First-principles data

Crystal; Space group; System; Functional; Remark; Result
alpha-quartz SiO2; P3221; Se on O's site, charge -1, spin 1/2, about C1 symmetry, nucleus: O with 2 Si at 1.58 to 1.67 Å, 1.67 Å from the atom with the most spin; DD-PBE0 on HSE06 geometries; this charge is never the stable one; "isotropic hyperfine parameter a for ¹⁷O -20.3 MHz; b(¹⁷O) in A∥ = a + 2b -1.63 MHz; nuclear quadrupole coupling constant of ¹⁷O -5.56 MHz; Voronoi atomic spin population ρ 0.013 electrons"
ZnO (zinc oxide); -; Au atom occupying a Zn lattice site (Au_Zn), charge 0, spin 1/2, about Cs symmetry, nucleus: O with 3 Zn at 1.94 to 2.02 Å and 1 Au at 2.04 Å, 2.04 Å from the atom with the most spin, mean of 2 alike; r2SCAN on HSE06 geometries; in a test radical the isotropic part was over 25% off the all-electron value; "isotropic hyperfine parameter a for ¹⁷O -14.3 MHz; b(¹⁷O) in A∥ = a + 2b -15.2 MHz"
Si2N2O (disilicon dinitride oxide); Cmc2_1; B–H complex (B_Si–H_i), charge +1, spin 1/2, about C1 symmetry, nucleus: O with 2 Si at 1.61 to 1.64 Å, 2.77 Å from the atom with the most spin; PBEsol on HSE06 geometries; -; "isotropic hyperfine parameter a for ¹⁷O -1.89 MHz; b(¹⁷O) in A∥ = a + 2b -4.27 MHz; nuclear quadrupole coupling constant of ¹⁷O -5.14 MHz; Voronoi atomic spin population ρ 0.025 electrons"
baddeleyite-type hafnium oxide; -; W interstitial defect (W_i), charge -1, spin 1/2, about C1 symmetry, nucleus: O with 1 W at 2.11 Å and 3 Hf at 2.11 to 2.17 Å, 2.11 Å from the atom with the most spin; HSE06; -; "isotropic hyperfine parameter a for ¹⁷O -2.77 MHz; b(¹⁷O) in A∥ = a + 2b -6.34 MHz; nuclear quadrupole coupling constant of ¹⁷O -2.32 MHz; EFG asymmetry (V_xx − V_yy)/V_zz 0.43; Voronoi atomic spin population ρ 0.050 electrons; atomic p spin population ρ_p (PAW sphere) 0.017 electrons"
monoclinic zirconia; -; C interstitial defect (C_i), charge +3, spin 1/2, about C1 symmetry, nucleus: O with 1 C at 1.39 Å and 3 Zr at 2.26 to 2.32 Å, 1.39 Å from the atom with the most spin; PBEsol on HSE06 geometries; this charge is never the stable one; "isotropic hyperfine parameter a for ¹⁷O -19.4 MHz; b(¹⁷O) in A∥ = a + 2b -12.5 MHz; nuclear quadrupole coupling constant of ¹⁷O -7.03 MHz; Voronoi atomic spin population ρ 0.074 electrons"
beta-gallium oxide; -; Mn atom occupying a Ga lattice site (Mn_Ga), charge 0, spin 2, on the Ga site with 6 O at a mean 2.00 Å, about C1 symmetry, nucleus: O with 3 Ga at 1.84 to 2.03 Å and 1 Mn at 2.21 Å, 2.21 Å from the atom with the most spin; DD-PBE0 on HSE06 geometries; -; "isotropic hyperfine parameter a for ¹⁷O -12.0 MHz; b(¹⁷O) in A∥ = a + 2b -2.41 MHz; Voronoi atomic spin population ρ 0.056 electrons"
corundum (alumina); -; Hf atom occupying an Al lattice site (Hf_Al), charge 0, spin 1/2, about C3 symmetry, nucleus: O with 3 Al at 1.84 to 2.00 Å and 1 Hf at 2.17 Å, 2.17 Å from the atom with the most spin, mean of 3 alike; HSE06; -; "isotropic hyperfine parameter a for ¹⁷O -12.9 MHz; b(¹⁷O) in A∥ = a + 2b -2.55 MHz; nuclear quadrupole coupling constant of ¹⁷O 2.52 MHz; EFG asymmetry (V_xx − V_yy)/V_zz 0.84; Voronoi atomic spin population ρ 0.029 electrons; PAW-sphere s spin population of the atom 0.001 electrons"
InGaZnO4; P2/m; interstitial F, Ga and Zn ordered in rows, charge 0, spin 1/2, about Cs symmetry, nucleus: O with 2 Ga at 1.81 to 2.00 Å, with the most spin; DD-PBE0 on HSE06 geometries; -; "isotropic hyperfine parameter a for ¹⁷O -32.6 MHz; b(¹⁷O) in A∥ = a + 2b -92.7 MHz; nuclear quadrupole coupling constant of ¹⁷O -8.59 MHz; Voronoi atomic spin population ρ 0.566 electrons"